* cubic Mo-Ni-Sn compound MoNi2Sn in Fm-3m, no. 225, +0.5% biaxial strain in the (001) plane: DFT-PBEsol N(E) within ~0.2 eV of E_F 1.101 states/eV per atom, mean magnitude of the group velocity on the Fermi surface 2.290 10⁵ m/s, near-E_F spin polarization 33.71 %, maximum local spin moment 0.743 Bohr magnetons, total energy per atom referenced to zero strain -0.146 meV per atom, avg. in-plane stress (+ = tension) -0.271 GPa
* Cd5SeTe4 in I4/mmm, at 1 GPa: DFT-r2SCAN N(E) within ~0.2 eV of E_F 0.355 states/eV per atom
* face-centered cubic Na: PBE+D3(BJ) N(E) within ~0.2 eV of E_F 0.438 states/eV per atom, mean magnitude of the group velocity on the Fermi surface 10.84 10⁵ m/s, isotropically averaged Drude plasma energy 6.279 eV, bulk resistivity × MFP, directional mean 13.18 10⁻¹⁶ Ω m², energy relative to bcc 2.87 meV per atom; vs measured: Na (Im-3m): plasma energy 5.91 eV (from optical plasma edge, core polarisation neglected)
* rhombohedral AgInTe2 (silver indium telluride) in R-3m, no. 166: DFT-PBEsol N(E) within ~0.2 eV of E_F 0.541 states/eV per atom, mean magnitude of the group velocity on the Fermi surface 6.409 10⁵ m/s, isotropically averaged Drude plasma energy 5.239 eV, ab-plane unscreened plasma frequency 5.212 eV, bare c-axis plasma frequency ω_p,c 5.293 eV, bulk resistivity × MFP, directional mean 13.28 10⁻¹⁶ Ω m²